{"compound": "hydrogen abstraction from N2H4* by acac*, yielding NH2NH* and Hacac*, on Ir(100)", "system": "Hacac: acetylacetone (enol), acac: acetylacetonate", "method": "r²SCAN+rVV10//rev-vdW-DF2", "remark": "the same calculation in rev-vdW-DF2 missed its lab check; the barrier may be too low, as DFT didn't follow the whole path", "activation energy relative to the separately adsorbed reactants [eV]": 0.97}
{"compound": "surface reaction CH3C(O)O(ads) + O(ads) → CH2C(O)O(ads) + OH(ads) on Rh(100)", "method": "RPBE//rev-vdW-DF2", "activation energy relative to the separately adsorbed reactants [eV]": 1.38}